{"compound": "Cs4KH3F2", "space_group": "#71", "method": "r2SCAN+rVV10", "F 2p electron count per atom (filled states)": 5.8, "occupied F 2p band centre relative to the VBM [eV]": -3.43}
{"compound": "Zr2MnFe", "space_group": "#225", "method": "r2SCAN", "Zr 4d electron count per atom (filled states)": 3.2, "E_F-referenced center of mass of the occupied Zr 4d partial DOS [eV]": -1.99, "Mn 3d electron count per atom (filled states)": 5.6, "E_F-referenced center of mass of the occupied Mn 3d partial DOS [eV]": -2.94, "Fe 3d electron count per atom (filled states)": 6.8, "E_F-referenced center of mass of the occupied Fe 3d partial DOS [eV]": -2.07}